Calculations on a nearest-neighbor Hᵢ–Sn_Zn pair in B4 zinc monoxide (charge +1, atom: O with 1 H at 0.98 Å and 3 Zn at 2.03 to 2.04 Å, 1.0 Å from the defect) with PBEsol ΔSCF on r²SCAN geometries (remark: such values missed their lab check) yield an O 1s core-electron binding energy shift (ΔCEBE) relative to the pristine lattice of 1.58 eV.

With binary-encounter-Bethe (BEB) theory on Hartree-Fock orbitals with an ωB97M-V threshold, we obtain for gaseous CuCp(PH3) (name: (cyclopentadienyl)(phosphine)copper) (remark: not checked against measurements; Hartree-Fock's electronic state may differ from DFT's) a total cross section for ionization by electron impact at 50 eV of 15.7 Å², a total cross section for ionization by electron impact at 70 eV of 17.0 Å², a total cross section for ionization by electron impact at 100 eV of 17.1 Å², a total cross section for ionization by electron impact at 200 eV of 14.4 Å², a total cross section for ionization by electron impact at 500 eV of 9.05 Å² and a total cross section for ionization by electron impact at 1000 eV of 5.67 Å².

With r²SCAN+rVV10//rev-vdW-DF2, we obtain for the (011) surface of RhSi [Pnma] (outer planes as cut: Si2/Si2/Rh2/Rh2 at depths of 0.0/1.1/1.8/2.1 Å, axes: 5.6 × 3.1 × 6.4 Å) (remark: not checked against measurements) a work function Φ of 4.57 eV.

With HSE06, we obtain for O on N's site next to a vacancy of Si in Si2N2O [Cmc21] (charge 0, spin 1/2, about C1 symmetry, nucleus: O with 2 Si at 1.62 to 1.64 Å, 3.56 Å from the atom with the most spin) an isotropic ¹⁷O hyperfine constant A_iso of -17.6 MHz, an anisotropic ¹⁷O hyperfine coupling constant b (A∥ = a + 2b) of -2.69 MHz, a ¹⁷O quadrupole coupling constant of -5.77 MHz, an EFG asymmetry parameter η of 0.04, an integrated spin magnetization in the atom's Voronoi volume of 0.015 electrons and a s-orbital spin population in the atom's PAW sphere of 0.002 electrons.

Calculations on Cu on Al's site in CuAl [C2/m] (site of multiplicity 2 and symmetry 2/m, cell with β = 125°) with RPBE + dilute-defect thermodynamics with r²SCAN vibrations (remark: not checked against measurements) yield a base-10 logarithm of the equilibrium number of defects per lattice site at 400 °C in the stoichiometric compound of -3.3, a log10 of the equilibrium defect concentration per lattice site at 400 °C with 0.2 at.% excess Al of -3.9 and a log10 of the equilibrium defect concentration per lattice site at 400 °C with 0.2 at.% excess Cu of -2.7.

Calculations on the gas-phase reaction SnEt4 → SnEt3 + Et with ωB97M(2)//PBE0-D3(BJ) yield a bond-breaking enthalpy at 298 K of 277.1 kJ mol⁻¹.

Calculations on interstitial nitrogen at an intrinsic stacking fault on the (111) plane of iridium (Ir) [Fm3̄m, #225] with RPBE on r²SCAN geometries (remark: not checked against measurements) yield a defect–fault interaction energy at the energetically preferred fault site, negative if attractive of -0.060 eV.

With r²SCAN+rVV10, we obtain for Zn and Ti co-doped wurtzite GaN (12.5% and 12.5% of cation sites, respectively) (fully relaxed, single Ga₃₆Zn₆Ti₆N₄₈ SQS) (remark: this method missed its lab check) an ε_∞ perpendicular to c of 5.97 and an extraordinary component of the high-frequency dielectric tensor, E ∥ c of 6.27.

With r²SCAN + Landauer transport, we obtain for the bcc-Mo Σ11[11̄0](113) STGB with H impurities (interstitial dopant, areal concentration 3.04×10¹⁸ m⁻²) (remark: this method missed its lab check on pure metals' clean boundaries; may not be converged) an impurity-induced excess boundary resistance (resistance × area) of 0.011 fΩ m², a RA of 0.869 fΩ m², a ⟨R⟩, average electron reflection probability of 51.5 % and a Landauer conductance per unit cross-sectional area of 0.5923 ×10¹⁵ S/m².

With rev-vdW-DF2, we obtain for the surface reaction Mo(HCl)N(ads) → MoN(ads) + HCl(ads) on Mo/N-terminated β-Mo₂N(001) (remark: this method puts whole depositions too far uphill) a reaction energy for separately adsorbed reactants and products of 0.28 eV.

With r²SCAN on r²SCAN+rVV10 geometries, we obtain for a Cu atom (in C5H7CuO2; bonded to O, and to 3 Ru of the surface) of the adsorbed product of the step Cu(acac)2 → Cu(acac)* + acac* on clean Ru(0001) surface (adsorbed at an areal density of 0.99/nm²) (remark: the product may have lower forms) a Bader charge on Cu in the ground state of 0.34 e, a final-state Bader charge of Cu, including the core-hole charge of 0.71 e and an adsorbate's uptake of Bader electrons in response to core ionisation (overstates the charge transfer) of 0.71.

Calculations on Sb-doped Cu(111) (one substitutional dopant, site 4.1 Å below the surface) with rev-vdW-DF2 (remark: this method missed its lab check on pure metals) yield a formation energy of substitutional Sb at the Cu site relative to SbH₃(g) − 3/2 H₂(g) and Cu(s) of -0.73 eV.